Computed values

Zr3Ti2NbN6 (space group P3m1)
functional: DFT (PBEsol)
remark: without LO-TO splitting
highest-frequency Γ mode without LO–TO splitting: 559 1/cm

Zn<sub>3</sub>CdS<sub>3</sub>Te (space group P3m1, no. 156), -1.5% uniaxial strain along [1-100]
functional: HSE06 hybrid DFT
frequency of the lowest Γ-point optical mode (negative values denote imaginary frequencies): 39.94 1/cm